According to r2SCAN, a neutral missing zinc atom in ZnCuS₂ (#115) (32-atom cell) has a mean outward relaxation of the nearest neighbours around the defect of -0.057 Å and a maximum host-atom displacement of 0.087 Å.
At the PBEsol level, the (010) face of S-phase Al₂CuMg (9.2 Å film) shows a vacuum work function of 3.70 eV.
At the MACE-MPA-0 (machine-learned potential) level, the (100) surface of NbMnGe4 (C2/m) (4.2 Å film) shows a surface formation energy of 0.81 J m⁻².
At the SCAN level, the (112̄0) face of AlV₂C MAX phase (#194) (4.3 Å film) shows a vacuum work function of 4.22 eV.
According to PET-OMat-S (machine-learned potential), Li4Fe4P2SbAs (I4mm) has a G_H of 32.71 GPa, a VRH-averaged elastic modulus E of 82.85 GPa, a highest zone-center phonon frequency of the computed cell of 454.1 cm⁻¹ and a formation energy referenced to the P4mm phases of Li₂Fe₂PAs and Li₂Fe₂PSb of 6.764 meV atom⁻¹.
At the PBEsol level, Ti2GeSiO8 (C2) shows a bulk modulus B_0 of 19 GPa.
At the LDA level, an ultrathin sheet of ZnPbTe₂ (#186) (2 layers) shows a cleaving energy of 0.19 J m⁻².
At the HSE06 level, P substituting for O in MgO (R-3m) (under -2.4% of biaxial strain in the (111) plane, 1 in 16) shows a calculated widest gap in the density of states around E_F of 3.785 eV, a calculated HOMO-LUMO energy gap ΔE_HL of 0.000 eV, a net μ_spin per cell of 1 μ_B and a largest on-site spin moment of 0.340 μ_B. When undoped MgO (Fm-3m) is measured, the band gap is 8.0 eV (probably optical gap).
According to PBEsol, the (112̄0) face of SnCdLi₂Ge₂ (#160) (8.9 Å film) has a surface formation energy of 0.58 J m⁻².
At the MS2 level, TiHfPb₂O₆ (#87) (remark: doubtful) shows a conduction-band effective mass of 0.28 mₑ.
At the PW91 level, rutile (TiO₂) (remark: doubtful: it includes the strain energy of another functional's geometry) shows a formation energy per atom of -3.15 eV per atom. As measured, it has a formation enthalpy of -945 kJ/mol (rutile, 298 K).
At the vdW-DF-cx level, tin-site antimony (site 1 of 2) in epsilon-Sn₂Au (1 in 16) shows a density of electronic states g(E) within roughly 0.4 eV on either side of the Fermi level of 0.385 states/eV per atom.
According to HSE06, a (001) surface slab of PbTe (about 10 Å thick, with Sn for the outermost Pb) (remark: doubtful: the step to a band edge, which was taken from another method's bands, may not hold here) has an electron affinity (EA) of 3.77 eV.
At the PBEsol level, the (0001) face of Sc₂O₃ (#167) (4.7 Å film) shows an electron affinity (EA) of 1.45 eV.
At the AM05 level, CdSe (Fm-3m) shows a mean Fermi speed of 4.262 10⁵ m/s.
At the PBEsol level, a neutral Ga-on-Al antisite (next to 1 As and 3 P) in Al2Ga4P3As3 (P1) (36-atom cell, from the pure elements) shows a defect formation enthalpy ΔH_f of 0.31 eV.